{"compound": "I-42d MgGeP2(001)/Pm-3m KMgF3(100) heterojunction", "method": "r2SCAN+rVV10 with HSE06 band edges", "valence band offset Ev(film) − Ev(substrate) [eV]": 5.40, "conduction band offset Ec(film) − Ec(substrate) [eV]": -2.31}
{"compound": "R-3 BaSnF6(10-10) on C2/c BiVO4(010)", "method": "r2SCAN+rVV10 with HSE06 band edges", "valence band offset Ev(film) − Ev(substrate) [eV]": -3.38, "conduction band offset Ec(film) − Ec(substrate) [eV]": 1.23}
{"compound": "Pnma LaInO3(001)/P-4m2 InGaAs2(100) [zincblende (110)] heterojunction", "method": "r2SCAN+rVV10 with HSE06 band edges", "valence band offset Ev(film) − Ev(substrate) [eV]": -2.31, "conduction band offset Ec(film) − Ec(substrate) [eV]": 1.48}
{"compound": "C2/m Sc2Si2O7(110)/C2/c Y2GeO5(20-1) heterojunction", "method": "r2SCAN+rVV10 with HSE06 band edges", "valence band offset Ev(film) − Ev(substrate) [eV]": -0.580, "conduction band offset Ec(film) − Ec(substrate) [eV]": -0.0552}
{"compound": "Fm-3m Xe(110)/P2_12_12_1 BeO2H2(001) heterojunction, fit 2", "method": "r2SCAN+rVV10 with HSE06 band edges", "valence band offset Ev(film) − Ev(substrate) [eV]": 0.568, "conduction band offset Ec(film) − Ec(substrate) [eV]": -0.0655}
{"compound": "Fm-3m AgBr(110)/F-43m BAs(110) heterojunction", "method": "r2SCAN+rVV10 with HSE06 band edges", "valence band offset Ev(film) − Ev(substrate) [eV]": -1.29, "conduction band offset Ec(film) − Ec(substrate) [eV]": -1.10}
{"compound": "Pca2_1 HfO2(100)/Cmcm Ca3VN3(100) heterojunction", "method": "r2SCAN+rVV10 with HSE06 band edges", "valence band offset Ev(film) − Ev(substrate) [eV]": -4.35, "conduction band offset Ec(film) − Ec(substrate) [eV]": -0.221}
{"compound": "R3m InSe(0001) on C2/c CaAl4O7(100)", "method": "r2SCAN+rVV10 with HSE06 band edges", "valence band offset Ev(film) − Ev(substrate) [eV]": 1.41, "conduction band offset Ec(film) − Ec(substrate) [eV]": -3.34}
{"compound": "P2/c MgWO4(110)/Pm-3m BaSnO3(110) heterojunction, fit 2", "method": "r2SCAN+rVV10 with HSE06 band edges", "valence band offset Ev(film) − Ev(substrate) [eV]": -0.485, "conduction band offset Ec(film) − Ec(substrate) [eV]": 1.74}
{"compound": "I4_1/amd TbAsO4(110)/P4_2/mnm SnO2(100) heterojunction, fit 2", "method": "r2SCAN+rVV10 with HSE06 band edges", "remark": "4f levels left out", "valence band offset Ev(film) − Ev(substrate) [eV]": -0.334, "conduction band offset Ec(film) − Ec(substrate) [eV]": 2.81}
{"compound": "Pnma YCuS2(100)/C2/m Ga2O3(100) heterojunction", "method": "r2SCAN+rVV10 with HSE06 band edges", "valence band offset Ev(film) − Ev(substrate) [eV]": 2.72, "conduction band offset Ec(film) − Ec(substrate) [eV]": 1.21}
{"compound": "Fm-3m Na2Se(110)/Fd-3m Lu2Ti2O7(110) heterojunction", "method": "r2SCAN+rVV10 with HSE06 band edges", "valence band offset Ev(film) − Ev(substrate) [eV]": 1.96, "conduction band offset Ec(film) − Ec(substrate) [eV]": 0.632}